DFT results

[r²SCAN] LaMgB5O10 (space group P2_1/c): electron effective mass along [010] = 24 m_e
[r²SCAN] Ba2Zn15In2 (space group R-3m): imaginary part of the dielectric constant due to interband transitions at 0.5 eV = 94, imaginary part of the dielectric constant due to interband transitions at 0.75 eV = 81, imaginary part of the dielectric constant due to interband transitions at 1 eV = 70, imaginary part of the dielectric constant due to interband transitions at 1.25 eV = 60, imaginary part of the dielectric constant due to interband transitions at 1.5 eV = 56, imaginary part of the dielectric constant due to interband transitions at 2 eV = 38